First-principles data

GGA-PBEsol run on CdMg2S4Zn [Amm2] finished: electron effective mass = 0.20 m₀
HSE run on SiTiW [P4/nmm] finished: cell volume per atom = 15 Å³/atom
LDA run on Se6SnTiZr [P3m1], uniaxial [0001] strain of +1% finished: DOS within ~0.2 eV of EF = 0.126 states/eV per atom
PBEsol+DMFT run on RhSi2Ti2 [P4/mbm] finished: largest local d moment surviving at long times in the paramagnet = 0.126 μB, largest unscreened (instantaneous) d-shell local moment = 1.626 μB, quasiparticle mass renormalisation = 1.160